{"compound": "vanadium iron sulfide (VFe2S4)", "space_group": "Pm, No. 6", "method": "r2SCAN", "remark": "doubtful: the cell and its end members may not have kept one structure", "enthalpy of mixing ΔH_mix from the P63/m end members V3S4 and Fe3S4 [meV/atom]": 68.33}